Computed values

Calculations on the $\mathrm{Cl_{O}}$-$\mathrm{Nb_{Zr}}$ complex in monoclinic zirconia (charge -1, spin 1/2, on the O site with 3 Zr at a mean 2.09 Å, about C1 symmetry, nucleus: Cl with 1 Nb at 2.39 Å, 2 Zr at 2.45 to 2.61 Å and 3 O at 2.64 to 2.72 Å, part of the defect, 2.39 Å from the atom with the most spin) with PBEsol on HSE06 geometries (remark: the isotropic part lacks core polarization; in a test radical the isotropic part was over 25% off the all-electron value) yield a ³⁵Cl isotropic hyperfine coupling constant of 0.87 MHz and a ³⁵Cl dipolar hyperfine constant T (A∥ = a$_{iso}$ + 2T) of -0.94 MHz.
Calculations on the $\mathrm{Cl_{C}}$-$\mathrm{P_{C}}$ complex in 4H-silicon carbide (4H polytype, charge -1, spin 1/2, on the hexagonal site of C and the quasi-cubic site of C, about C1 symmetry, nucleus: Cl with 2 Si at 2.13 to 2.38 Å, part of the defect, 2.38 Å from the atom with the most spin) with r2SCAN on HSE06 geometries (remark: probably depends on the cell's size; the isotropic part lacks core polarization; in a test radical the isotropic part was over 25% off the all-electron value) yield a ³⁵Cl isotropic hyperfine coupling constant of 30.7 MHz and a ³⁵Cl dipolar hyperfine constant T (A∥ = a$_{iso}$ + 2T) of 2.52 MHz.